low-density amorphous structure of InGaZnO$_{4}$ at 5.53 grams per cubic centimetre, O atom (neighbours Ga at 1.81 Å (which has 4 O), Ga at 1.86 Å (3 O), In at 2.14 Å (6 O); 3.06 Å from the defect) at an O vacancy (charge 0; the missing O was bonded to 1 Ga and 2 Zn; nearest metals Ga at 1.4 Å, Zn at 1.8 Å, Ga at 2.9 Å, Zn at 3.1 Å and Ga at 3.8 Å) / HSE06 ΔSCF on r2SCAN geometries (remark: not checked against measurements; a learned potential made the glass) / core-level O 1s binding-energy shift (relative to its element's mean in the defect-free film): -0.40 eV
silanol-terminated SiO$_{2}$ (α-cristobalite, (101) face) with 4.9 single ≡Si–OH sites per nm², O atom (in C9H23HfN2O; bonded to C and Hf; accepting an H bond from O) of the adsorbed product of the step O-Hf(NEtMe)3* + iPrOH → O-Hf(NEtMe)2(OiPr)* + HNEtMe (earlier: Hf(NEtMe)4 binds at O-H and loses NEtMe as HNEtMe), coverage 0.61 per nm² / PBEsol ΔSCF on r2SCAN+rVV10 geometries (remark: not checked against measurements; the product may have lower forms) / core-level O 1s binding-energy shift (relative to O bonded to H and C in gaseous iPrOH): -1.94 eV
amorphous In-Ga-Zn-O (In:Ga:Zn = 1:3:2), O atom (neighbours Ga at 1.85 Å (which has 4 O), Zn at 1.90 Å (4 O), Zn at 1.92 Å (4 O), In at 2.63 Å (4 O); 3.37 Å from the defect) at an O vacancy holding one H (charge -1; as H on metal; the missing O was bonded to 2 In and 1 Ga; nearest metals In at 1.4 Å, In at 1.8 Å, Ga at 2.3 Å, Zn at 3.4 Å and Zn at 3.4 Å) / HSE06 ΔSCF on r2SCAN geometries (remark: not checked against measurements; a learned potential made the glass; metals trap two of the electrons, and in HSE06 such forms are almost never as stable as charge +1; without the cell's charged background, about 0.2 eV higher per unit of positive charge) / core-level O 1s binding-energy shift (relative to its element's mean in the defect-free film): -0.13 eV
corundum (Al$_{2}$O$_{3}$), In dopant on an Al site (InAl), charge 0, atom: O with 3 Al at 1.82 to 1.97 Å and 1 In at 2.02 Å, 2.0 Å from the defect / PBEsol ΔSCF on r2SCAN geometries (remark: such values missed their lab check) / core-level O 1s binding-energy shift (relative to the perfect crystal): -0.01 eV
amorphous In-Zn oxide (In:Zn = 5:1), O atom (neighbours In at 2.06 Å (which has 5 O), In at 2.16 Å (5 O), In at 2.32 Å (6 O); 2.36 Å from the defect) at an O vacancy (charge +2; the missing O was bonded to 4 In; nearest metals In at 2.1 Å, In at 2.2 Å, In at 2.4 Å, In at 2.8 Å and In at 3.6 Å) / r2SCAN ΔSCF (remark: not checked against measurements; a learned potential made the glass; without the cell's charged background, about 0.2 eV higher per unit of positive charge) / core-level O 1s binding-energy shift (relative to its element's mean in the defect-free film): -0.21 eV
SiO2 on the polar faces of 4H-SiC (model 4), O atom (bonded to 2 Si at 1.63 to 1.64 Å with an angle of 133°; 5.0 Å into the amorphous SiO2 from the interface at the Si face (0001) of 4H-SiC) in a stack / r2SCAN ΔSCF on HSE06 geometries (remark: atoms' shifts narrowly missed their lab check; one small model of the interface) / core-level O 1s binding-energy shift (relative to the mean line inside the amorphous SiO2): -0.10 eV
surface-hydroxylated m-ZrO$_{2}$($\bar{1}$11) (4.5 OH_br/nm²), O atom (bonded to H and C, and to Zr of the surface; donating an H bond to O) of intact adsorbed iPrOH, coverage 0.75 per nm² / PBEsol ΔSCF on r2SCAN+rVV10 geometries (remark: not checked against measurements; a bond of the surface opens) / core-level O 1s binding-energy shift (relative to O bonded to H and C in gaseous iPrOH): -1.47 eV
amorphous In-Ga-Zn oxide (In:Ga:Zn = 2:1:1), O atom (neighbours Zn at 1.96 Å (which has 4 O), Zn at 2.23 Å (5 O), In at 2.24 Å (4 O), In at 2.28 Å (6 O); 2.89 Å from the defect) at an O vacancy holding one H (charge +1; as H on metal; the missing O was bonded to 2 In and 1 Ga; nearest metals In at 2.1 Å, In at 2.4 Å, Zn at 2.6 Å, Ga at 2.7 Å and Zn at 3.1 Å) / HSE06 ΔSCF on r2SCAN geometries (remark: not checked against measurements; a learned potential made the glass; without the cell's charged background, about 0.2 eV higher per unit of positive charge) / core-level O 1s binding-energy shift (relative to its element's mean in the defect-free film): 0.14 eV